First-principles data

TaRu (R-3m), (11-20) surface, 4.4 Å film; DFT-PBEsol; average nearest-neighbor distance ⟨dNN⟩ 2.620 Å; film thickness measured between the outermost atomic centers 2.662 Å; shortest nearest-neighbor distance 2.560 Å
LaAl3, (0001) film, about 9 Å thick, with Au for the outermost Al; DFT-PBEsol; average nearest-neighbor distance ⟨dNN⟩ 2.804 Å; vertical height h between the lowest and highest atoms 7.102 Å; nearest-neighbor distance between a substituted site and the rest of the film 2.702 Å
silver(III) oxide(010) surface (Fdd2), 6.4 Å film; DFT-PBEsol; average nearest-neighbor distance ⟨dNN⟩ 1.958 Å; film thickness measured between the outermost atomic centers 5.144 Å; shortest nearest-neighbor distance 1.944 Å
ordered Hg0.4Zn0.6S(11-20) surface (R3m), 5.9 Å film; DFT-PBEsol; average nearest-neighbor distance ⟨dNN⟩ 2.325 Å; film thickness measured between the outermost atomic centers 4.549 Å; shortest nearest-neighbor distance 2.237 Å
iridium oxide, film with its surfaces parallel to the (100) planes, about 11 Å thick, with Se for the outermost O; DFT-PBEsol; average nearest-neighbor distance ⟨dNN⟩ 2.010 Å; vertical height h between the lowest and highest atoms 12.06 Å; nearest-neighbor distance between a substituted site and the rest of the film 2.301 Å
YPt2Si2(100) surface (P4/nmm), 4.2 Å film; DFT-PBE; average nearest-neighbor distance ⟨dNN⟩ 2.494 Å; film thickness measured between the outermost atomic centers 2.550 Å; shortest nearest-neighbor distance 2.373 Å
L12 YIn3(111) surface, 7.9 Å film; DFT-PBEsol; average nearest-neighbor distance ⟨dNN⟩ 3.153 Å; film thickness measured between the outermost atomic centers 5.521 Å; shortest nearest-neighbor distance 3.141 Å
Mg2Cd3SeTe4(010) surface (Cm), 6.9 Å film; DFT-PBE; average nearest-neighbor distance ⟨dNN⟩ 2.718 Å; film thickness measured between the outermost atomic centers 5.086 Å; shortest nearest-neighbor distance 2.567 Å
AgAuIn2O4(11-20) surface (P-6m2), 8.2 Å film; DFT-PBEsol; average nearest-neighbor distance ⟨dNN⟩ 2.055 Å; film thickness measured between the outermost atomic centers 6.628 Å; shortest nearest-neighbor distance 2.008 Å
magnesium sulfide, film with its surfaces parallel to the (001) planes, about 10 Å thick, with Mn for the outermost Mg; DFT-PBEsol; average nearest-neighbor distance ⟨dNN⟩ 2.500 Å; vertical height h between the lowest and highest atoms 7.857 Å; nearest-neighbor distance between a substituted site and the rest of the film 2.450 Å
NbSiC2(11-20) surface (P6_3mc), 8.0 Å film; DFT-PBE; average nearest-neighbor distance ⟨dNN⟩ 1.913 Å; film thickness measured between the outermost atomic centers 6.614 Å; shortest nearest-neighbor distance 1.818 Å
CdHgZn2S4(11-20) surface (P3m1), 4.0 Å film; DFT-PBE; average nearest-neighbor distance ⟨dNN⟩ 2.346 Å; film thickness measured between the outermost atomic centers 2.599 Å; shortest nearest-neighbor distance 2.267 Å
HfNbO4 (P21/c), (001) surface, 5.3 Å film; DFT-PBE; average nearest-neighbor distance ⟨dNN⟩ 1.940 Å; film thickness measured between the outermost atomic centers 4.372 Å; shortest nearest-neighbor distance 1.885 Å
W2Mo5(0001) surface (R-3m), 6.3 Å film; DFT-PBEsol; average nearest-neighbor distance ⟨dNN⟩ 2.602 Å; film thickness measured between the outermost atomic centers 5.023 Å; shortest nearest-neighbor distance 2.511 Å
YScAlN3(11-20) surface (P3m1), 6.4 Å film; DFT-PBE; average nearest-neighbor distance ⟨dNN⟩ 2.008 Å; film thickness measured between the outermost atomic centers 5.319 Å; shortest nearest-neighbor distance 1.850 Å
Mn2AlAs (P21), (100) surface, 9.4 Å film; DFT-PBE; average nearest-neighbor distance ⟨dNN⟩ 2.427 Å; film thickness measured between the outermost atomic centers 8.706 Å; shortest nearest-neighbor distance 2.354 Å
lead, film with its surfaces parallel to the (0001) planes, about 12 Å thick, with Sn for the outermost Pb; DFT-PBEsol; average nearest-neighbor distance ⟨dNN⟩ 3.322 Å; vertical height h between the lowest and highest atoms 8.444 Å; nearest-neighbor distance between a substituted site and the rest of the film 3.322 Å
In3P2Sb(010) surface (Imm2), 6.5 Å film; DFT-PBEsol; average nearest-neighbor distance ⟨dNN⟩ 2.582 Å; film thickness measured between the outermost atomic centers 4.759 Å; shortest nearest-neighbor distance 2.534 Å
CaTlScN2 (R3m), (11-20) surface, 3.4 Å film; DFT-PBEsol; average nearest-neighbor distance ⟨dNN⟩ 2.063 Å; film thickness measured between the outermost atomic centers 1.733 Å; shortest nearest-neighbor distance 1.909 Å
antimony telluride (R-3m), 2D form, 3 layers; PBE+D3(BJ); average nearest-neighbor distance ⟨dNN⟩ 3.031 Å; vertical height h between the lowest and highest atoms 27.27 Å; average interlayer spacing 9.956 Å
CoAuSi2(100) surface (Pmn2_1), 5.2 Å film; DFT-PBEsol; average nearest-neighbor distance ⟨dNN⟩ 2.259 Å; film thickness measured between the outermost atomic centers 3.640 Å; shortest nearest-neighbor distance 2.189 Å
rock-salt zinc oxide(110) surface, 6.1 Å film; DFT-PBE; average nearest-neighbor distance ⟨dNN⟩ 2.024 Å; film thickness measured between the outermost atomic centers 4.503 Å; shortest nearest-neighbor distance 2.020 Å
Sn4Ge3(001) surface (C2/m), 18.5 Å film; DFT-PBE; average nearest-neighbor distance ⟨dNN⟩ 2.869 Å; film thickness measured between the outermost atomic centers 16.23 Å; shortest nearest-neighbor distance 2.742 Å
β-GaAlO3(001) surface (C2/m), 22.4 Å film; DFT-PBE; average nearest-neighbor distance ⟨dNN⟩ 1.851 Å; film thickness measured between the outermost atomic centers 21.15 Å; shortest nearest-neighbor distance 1.776 Å
TiWC (P3m1), (11-20) surface, 4.5 Å film; DFT-PBE; average nearest-neighbor distance ⟨dNN⟩ 2.048 Å; film thickness measured between the outermost atomic centers 3.036 Å; shortest nearest-neighbor distance 2.021 Å
W2S3Se (Cm), sheet, 1 layer; PBE+D3(BJ); average nearest-neighbor distance ⟨dNN⟩ 2.429 Å; vertical height h between the lowest and highest atoms 3.312 Å; cell parameter a 3.189 Å; lattice constant b 5.517 Å
KHg2(100) surface (Imma), 5.1 Å film; DFT (r2SCAN); average nearest-neighbor distance ⟨dNN⟩ 3.229 Å; film thickness measured between the outermost atomic centers 2.700 Å; shortest nearest-neighbor distance 3.062 Å
Ba2LaSbO6(010) surface (C2/m), 12.1 Å film; DFT-PBEsol; average nearest-neighbor distance ⟨dNN⟩ 2.164 Å; film thickness measured between the outermost atomic centers 11.28 Å; shortest nearest-neighbor distance 1.931 Å
Al2AsN (Cm), (010) surface, 8.9 Å film; DFT (r2SCAN); average nearest-neighbor distance ⟨dNN⟩ 1.999 Å; film thickness measured between the outermost atomic centers 8.232 Å; shortest nearest-neighbor distance 1.799 Å
Zr4AgCu(100) surface (C2/m), 22.7 Å film; DFT-PBEsol; average nearest-neighbor distance ⟨dNN⟩ 2.850 Å; film thickness measured between the outermost atomic centers 20.61 Å; shortest nearest-neighbor distance 2.748 Å
PbSnSSe (R3m), (11-20) surface, 6.3 Å film; DFT-PBEsol; average nearest-neighbor distance ⟨dNN⟩ 2.638 Å; film thickness measured between the outermost atomic centers 4.110 Å; shortest nearest-neighbor distance 2.422 Å
InGaAl2N4(11-20) surface (P3m1), 4.9 Å film; DFT-PBE; average nearest-neighbor distance ⟨dNN⟩ 1.891 Å; film thickness measured between the outermost atomic centers 3.697 Å; shortest nearest-neighbor distance 1.794 Å